crystal & system & theory & shortest bond length O-Zr [Å] & longest bond length O-Zr [Å] & bond length O-Zn (to the adsorbate) [Å] \\
\hline
bare m-ZrO$_{2}$($\bar{1}$11) surface & surface O atom (bonded to 3 Zr, and to Zn of the adsorbate; 0.6 Å below the adsorbate-free surface's top heavy atom) beside intact adsorbed ZnEt2, coverage 0.75 per nm² & r²SCAN+rVV10 & 2.14 & 2.36 & 2.24 \\